Compound; Symmetry; Theory; Formation enthalpy [eV atom⁻¹]
orthorhombic RbFe4Pa3O12; Amm2, no. 38; r2SCAN+U; -2.77